Simulation summary

Cr3AlC2 (P-6m2)
functional: r2SCAN
shear modulus μ: 105 GPa
Young's modulus (Y): 256 GPa

Hf2GaSi (P2_1/m)
functional: r2SCAN
electron-phonon resistivity at 300 K along the direction of highest conductivity: 11.38 μΩ·cm